First-principles data

Compound	Space group	Case	Functional	Remark	Surface energy per unit area [J/m2]
rhombohedral intermetallic Mn5Rh4Pt	#166	(10-11) face	DFT-r2SCAN	-	2.3
cubic Zn11P6S2	#217	(110) face	r2SCAN+rVV10	may be polar	0.8